Simulation summary

orthorhombic Mo2C [Pbcn], scandium diffusing by the vacancy mechanism, Mo-site substitution plus Mo vacancy, a < c < b cell convention by optB86b-vdW on r²SCAN geometries (remark: not checked against measurements) => solute–vacancy binding energy (positive = attractive) 0.15 eV
MoP [P-6m2], Ti migration by the vacancy mechanism, on Mo's site, paired with a vacancy of Mo by RPBE on r²SCAN geometries (remark: not checked against measurements; a structure wasn't relaxed in its final electronic state) => solute–vacancy binding energy (positive = attractive) 0.01 eV
orthorhombic MoN [Pnma], hafnium diffusing by the vacancy mechanism, on the Mo site, paired with a V_Mo, axes b < c < a by optB86b-vdW on r²SCAN geometries (remark: not checked against measurements; the perfect host can distort, which makes this less sure; a structure wasn't relaxed in its final electronic state) => solute–vacancy binding energy (positive = attractive) 0.40 eV
cubic IrAl [Pm-3m], molybdenum diffusing by the vacancy mechanism, on the Ir sublattice, in a pair with one Ir vacancy by r²SCAN (remark: not checked against measurements; the ideal crystal is unstable in this method; may not be converged with the cell's size; a structure wasn't relaxed in its final electronic state) => solute–vacancy binding energy (positive = attractive) -0.40 eV
cubic ZrC [Fm-3m], iridium diffusing by the vacancy mechanism, on the C sublattice, in a pair with one C vacancy by optB86b-vdW on r²SCAN geometries (remark: not checked against measurements) => solute–vacancy binding energy (positive = attractive) 0.39 eV
cubic NbC [Fm-3m], silicon diffusing by the vacancy mechanism, on the Nb sublattice, in a pair with one Nb vacancy by r²SCAN (remark: not checked against measurements) => solute–vacancy binding energy (positive = attractive) 0.13 eV
TaC [Fm-3m], Sc migration by the vacancy mechanism, on Ta's site, paired with a vacancy of Ta by RPBE on r²SCAN geometries (remark: not checked against measurements) => solute–vacancy binding energy (positive = attractive) -0.10 eV
NiAl [Pm-3m], Y migration by the vacancy mechanism, starting from Y on Ni's site and a vacancy of Ni, whose lowest pair has Y moved to Al's site by optB86b-vdW on r²SCAN geometries (remark: not checked against measurements; may not be converged with the cell's size; the host rearranges differently round the pair and the lone vacancy) => solute–vacancy binding energy (positive = attractive) 0.49 eV
orthorhombic TiSi [Pnma], nickel diffusing by the vacancy mechanism, on the Ti site, paired with a V_Ti, axes b < c < a by RPBE on r²SCAN geometries (remark: not checked against measurements) => solute–vacancy binding energy (positive = attractive) 0.32 eV
orthorhombic ZrSi2 [Cmcm], cadmium diffusing by the vacancy mechanism, substitutional on the Si site, bound to V_Si, lattice parameters c < a < b by RPBE on r²SCAN geometries (remark: not checked against measurements) => solute–vacancy binding energy (positive = attractive) -0.14 eV
NiSi [Pnma], Cd migration by the vacancy mechanism, on Si's site, paired with a vacancy of Si, axes b < a < c by RPBE on r²SCAN geometries (remark: not checked against measurements) => solute–vacancy binding energy (positive = attractive) 0.05 eV
cubic NiSi2 [Fm-3m], rhodium diffusing by the vacancy mechanism, on the Ni sublattice, in a pair with one Ni vacancy by optB86b-vdW on r²SCAN geometries (remark: not checked against measurements) => solute–vacancy binding energy (positive = attractive) 0.01 eV